Computed values

PET-MAD-S 1.6 (machine-learned potential) predicts that rhombohedral Cs1 K1 Pt4 Se6 (space group No. 160) has a volume of 27.6 Å³/atom. DFT-PBEsol gives pyrite-type zinc disulfide a volume of 17.1 Å³/atom. DFT-PBEsol predicts that orthorhombic C1 Mo1 N2 Ta2 (space group No. 38) has a volume of 11.2 Å³/atom. MACE-MPA-0+D3(BJ) (machine-learned potential) predicts that orthorhombic N2 O1 Ti2 (space group No. 36) has a volume of 16.0 Å³/atom.